Simulation summary

free-standing (001) slab of monoclinic (P21/c) ZrO2 with 6 cation layers, 2×1 cell, bare, Al–F codoped (1 Al for Zr, 1 F for O) per 54 Å² cell, dopants in the outermost cation layer by r2SCAN+rVV10 (remark: not checked against measurements; the k-mesh can miss a band edge) → IP (surface near the dopants) 8.45 eV, ionization energy at the surface far from the dopants 8.11 eV, χ (dopant-side surface) 4.17 eV, electron affinity of the far surface 3.83 eV, calculated VBM–CBM gap (counting any surface states) 4.27 eV
unsupported (001) nanosheet comprising 6 cationic layers of orthorhombic Pca21-ZrO2, P along [001], 1×2 supercell, 2 each of OH⁻ on the (+) polar surface and H⁺ on the (−) polar surface, Zr-site doping with 1 Ba plus 1 O vacancy per 53 Å² supercell, Ba in cation layer 1 counted from the (−) surface by one-shot HSE06 on r2SCAN+rVV10 orbitals and geometries (remark: not checked against measurements; includes a lasting rearrangement of the host; sensitive to the arrangement of H; the k-mesh can miss a band edge) → IP of the P+ surface 7.45 eV, IP on the negative side of the polarization 7.11 eV, electron affinity E_vac − E_C on the side with positive bound polarization charge 2.21 eV, electron affinity χ of the negatively poled surface 1.87 eV, calculated VBM–CBM gap (counting any surface states) 5.24 eV
unsupported (001) nanosheet comprising 6 cationic layers of orthorhombic Pca21-Hf0.5Zr0.5O2, P along c, Hf/Zr alternating planes, 1×2, +P face capped with 2 OH⁻ and −P face with 2 H⁺, 2×Sc_Hf and 1×V_O per 53 Å² cell, dopants in the centre layers by r2SCAN+rVV10 (remark: not checked against measurements; sensitive to the arrangement of H; the k-mesh can miss a band edge) → IP of the P+ surface 6.80 eV, IP on the negative side of the polarization 7.10 eV, electron affinity E_vac − E_C on the side with positive bound polarization charge 2.65 eV, electron affinity χ of the negatively poled surface 2.95 eV, calculated VBM–CBM gap (counting any surface states) 4.16 eV
a free-standing (110) film of 8 cation layers cut from polar orthorhombic (Pca21) ZrO2, polar axis c, with 3 × (O replaced by 2 F) on each face per 37 Å² cell by one-shot HSE06 on r2SCAN+rVV10 orbitals and geometries (remark: not checked against measurements; it may have no barrier to the lower form; only metastable; the k-mesh can miss a band edge) → mean IE of the two faces 10.49 eV, electron affinity χ (two-surface average) 4.79 eV
free-standing (001) slab of monoclinic (P21/c) HfO2 with 6 cation layers, 2×1 cell, bare, 1 Ce_Hf per 53 Å² cell, dopants in the middle layers by one-shot HSE06 on r2SCAN+rVV10 orbitals and geometries (remark: not checked against measurements; the k-mesh can miss a band edge) → mean IE of the two faces 8.18 eV, electron affinity χ (two-surface average) 3.51 eV, calculated VBM–CBM gap (counting any surface states) 4.66 eV
a free-standing (010) film of 6 cation layers cut from non-polar orthorhombic (Pbcn) HfO2, indexed on a 4.9 × 5.7 × 5.2 Å cell, with 2 H2O taken up on each face per 25 Å² cell by one-shot HSE06 on r2SCAN+rVV10 orbitals and geometries (remark: this method missed its lab check; it may have no barrier to the lower form; sensitive to the arrangement of H; only metastable; the k-mesh can miss a band edge) → IE from the bulk valence band edge (higher-E_vac face) 7.50 eV, ionization energy from the bulk VBM at the surface with the lower vacuum level 7.47 eV
a free-standing (10-10) film of 6 cation layers cut from wurtzite (P63mc) AlN, 3×2 cell, bare, doped with 1 Lu for Al per 92 Å² cell, dopants in the second cation layer by one-shot HSE06 on r2SCAN+rVV10 orbitals and geometries (remark: not checked against measurements; the k-mesh can miss a band edge; 4f levels left out) → IP (surface near the dopants) 6.26 eV, ionization energy at the surface far from the dopants 6.46 eV, χ (dopant-side surface) 2.45 eV, electron affinity of the far surface 2.64 eV, calculated VBM–CBM gap (counting any surface states) 3.81 eV
free-standing (110) film of 10 cation layers cut from zinc blende (F-43m) GaN, indexed using lattice parameters 4.5, 4.5 and 4.5 Å, 2×2 simulation cell, 6 H2O per 57 Å² added to each of the two surfaces by one-shot HSE06 on r2SCAN+rVV10 orbitals and geometries (remark: this method missed its lab check; some molecules are loosely bound and turn easily; sensitive to the arrangement of H; the k-mesh can miss a band edge) → IP (bulk VBM, average of both sides) 5.75 eV
a free-standing (-111) film of 6 cation layers cut from monoclinic (P21/c) HfO2, bare, doped with 2 Y for Hf and 1 O vacancy per 44 Å² cell, dopants in the middle layers by one-shot HSE06 on r2SCAN+rVV10 orbitals and geometries (remark: not checked against measurements; the k-mesh can miss a band edge) → IE (higher-E_vac face) 7.61 eV, lower of the two faces' vacuum levels minus the valence band edge energy 7.08 eV, higher-vacuum-level-side electron affinity 2.97 eV, χ (surface with lower E_vac) 2.44 eV, calculated VBM–CBM gap (counting any surface states) 4.65 eV
unsupported (010) nanosheet comprising 6 cationic layers of orthorhombic Pca21-HfO2, P ∥ c, bare 2×1 slab cell, 2 Al-for-Hf substitution(s) and 1 O vacancy per 53 Å², dopants mid-film by r2SCAN+rVV10 (remark: not checked against measurements; the doped film is only metastable; the k-mesh can miss a band edge) → surface ionization energy, face with the higher undoped-film vacuum level 8.16 eV, ionization energy of the face with the lower pre-doping vacuum level 7.88 eV, EA of the face with the higher vacuum level before doping 4.25 eV, electron affinity at the face with the lower vacuum level before doping 3.97 eV, calculated VBM–CBM gap (counting any surface states) 3.91 eV
free-standing (001) slab of monoclinic (P21/c) ZrO2 with 6 cation layers, 2×1, bare, 2 Gd for Zr and 1 O vacancy per cell (54 Å²), dopants in the cation layer just beneath the outermost one by r2SCAN+rVV10 (remark: not checked against measurements; includes a lasting rearrangement of the host; the k-mesh can miss a band edge; 4f levels left out) → IP (surface near the dopants) 7.56 eV, ionization energy at the surface far from the dopants 8.11 eV, χ (dopant-side surface) 3.35 eV, electron affinity of the far surface 3.90 eV, calculated VBM–CBM gap (counting any surface states) 4.22 eV
substrate-free Hf0.5Zr0.5O2 film 8 cation layers thick, cut parallel to the (100) plane of the tetragonal P42/nmc crystal, Miller indices referred to a 3.6 × 3.6 × 5.2 Å cell, alternating Hf and Zr planes, 1×2 supercell, clean surfaces by one-shot HSE06 on r2SCAN+rVV10 orbitals and geometries (remark: not checked against measurements; it may have no barrier to the lower form; only metastable; the k-mesh can miss a band edge) → IE (higher-E_vac face) 6.85 eV, lower of the two faces' vacuum levels minus the valence band edge energy 6.48 eV, higher-vacuum-level-side electron affinity 2.15 eV, χ (surface with lower E_vac) 1.78 eV, calculated VBM–CBM gap (counting any surface states) 4.70 eV
free-standing rutile (P42/mnm) GeO2(001) slab with 10 cation layers, 2×2 supercell, 4 HF adsorbed on each surface per 78 Å² cell by one-shot HSE06 on r2SCAN+rVV10 orbitals and geometries (remark: this method missed its lab check; sensitive to the arrangement of H; the k-mesh can miss a band edge) → IP (bulk VBM, average of both sides) 8.59 eV
a free-standing (001) film of 6 cation layers cut from polar orthorhombic (Pca21) Hf0.5Zr0.5O2, polar axis c, Hf and Zr in alternate planes, 1×2 cell, with 2 × (OH⁻ added on the positive face and H⁺ added on the negative face), doped with 2 Sm for Hf and 1 O vacancy per 53 Å² cell, dopants in the outermost cation layer at the polarization's negative face by one-shot HSE06 on r2SCAN+rVV10 orbitals and geometries (remark: not checked against measurements; includes a lasting rearrangement of the host; sensitive to the arrangement of H; the k-mesh can miss a band edge; 4f levels left out) → IP of the P+ surface 7.54 eV, IP on the negative side of the polarization 7.31 eV, electron affinity E_vac − E_C on the side with positive bound polarization charge 2.19 eV, electron affinity χ of the negatively poled surface 1.95 eV, calculated VBM–CBM gap (counting any surface states) 5.35 eV
unsupported (001) nanosheet comprising 6 cationic layers of orthorhombic Pca21-ZrO2, c as the polar axis, per 1×2 cell of area 53 Å²: 1 Ca replacing Zr in the innermost layers, 1 O missing, negative surface decorated with 2 H⁺ and positive surface with as many OH⁻ by r2SCAN+rVV10 (remark: not checked against measurements; sensitive to the arrangement of H; the k-mesh can miss a band edge) → IP of the P+ surface 6.58 eV, IP on the negative side of the polarization 6.94 eV, electron affinity E_vac − E_C on the side with positive bound polarization charge 2.61 eV, electron affinity χ of the negatively poled surface 2.97 eV, calculated VBM–CBM gap (counting any surface states) 3.97 eV
a free-standing (10-11) film of 6 cation layers cut from hexagonal (P-3m1) La2O3, indexed on a 3.9 × 3.9 × 6.1 Å cell, 2×1 cell, with 5 H2O taken up on each face per 55 Å² cell by r2SCAN+rVV10 (remark: the same calculation in HSE06 missed its lab check; sensitive to the arrangement of H; the k-mesh can miss a band edge) → IP (bulk VBM, average of both sides) 5.75 eV